Task: estimate the r2SCAN result for Cs4RuO4 (space group C2/m).
Answer: ΔHf -1.36 eV/atom

Q: What does HSE06+D3 give for ZnSnN2 (space group P3m1)?
A: The ΔHf is 0.04 eV/atom.

Q: What does r²SCAN+rVV10 give for RbCuZrSe3 (space group Cmcm)?
A: The ΔHf is -1.33 eV/atom.

Task: estimate the r2SCAN result for CuCd2InSe4 (space group I-42m).
Answer: ΔHf -0.65 eV/atom

Q: What does r²SCAN+rVV10 give for Cs4SiTe4 (space group P-43n)?
A: The ΔHf is -1.05 eV/atom.

Task: estimate the r²SCAN+rVV10 result for Bi(N3)3 (space group P-1).
Answer: ΔHf 0.53 eV/atom

Q: What does r²SCAN+rVV10 give for KSb2Se4 (space group P-1)?
A: The ΔHf is -0.57 eV/atom.

Task: estimate the r²SCAN+rVV10 result for 1T-TaTe2 (space group P-3m1).
Answer: ΔHf -0.39 eV/atom

Task: estimate the r2SCAN result for SrSc2O4 (space group Cmcm).
Answer: ΔHf -3.62 eV/atom

Q: What does PBEsol give for ScCo2Ga3 (space group P6/mmm)?
A: The ΔHf is -0.46 eV/atom.

Task: estimate the r2SCAN result for rhombohedral MoB2.
Answer: ΔHf -0.45 eV/atom
In experiments on MoB2 (phase not stated), the formation enthalpy is -23 kcal/mol (298 K).

Q: What does r2SCAN give for Fe3GaAl2 (space group Pmmm)?
A: The ΔHf is -0.16 eV/atom.

Q: What does r²SCAN+rVV10 give for ordered Hf0.5Ti2.5N2 (space group C2/m)?
A: The ΔHf is -1.66 eV/atom.

Task: estimate the r2SCAN result for TiW8 (space group R-3).
Answer: ΔHf -0.06 eV/atom

Q: What does r²SCAN+rVV10 give for CdInAsTe (space group R3m)?
A: The ΔHf is -0.40 eV/atom.

Q: What does r²SCAN+rVV10 give for Ag2PbHgSe3S (space group Cm)?
A: The ΔHf is -0.17 eV/atom.

Task: estimate the HSE06 result for Sr2MgWO6 (space group I4/m).
Answer: ΔHf -2.80 eV/atom

Task: estimate the r2SCAN result for Ni6S5 (space group Cmc21).
Answer: ΔHf -0.40 eV/atom
Experimentally, Ni6S5 (phase not stated) has a formation enthalpy of -105.6 kcal/mol (298 K).

Q: What does r2SCAN give for La3IrSn (space group Pnma)?
A: The ΔHf is -0.86 eV/atom.

Q: What does r²SCAN+rVV10 give for LaZn3As3 (space group Pnma)?
A: The ΔHf is -0.71 eV/atom.

Q: What does HSE06+D3 give for Cu2HgSiTe4 (space group I-42m)?
A: The ΔHf is -0.16 eV/atom.

Task: estimate the r2SCAN result for YZrGa3 (space group Cmcm).
Answer: ΔHf -0.73 eV/atom

Q: What does r2SCAN give for NdMn4Si2 (space group Cmmm)?
A: The ΔHf is -0.42 eV/atom.

Q: What does r2SCAN give for Sr2Ni5Cu12 (space group R-3m)?
A: The ΔHf is -0.01 eV/atom.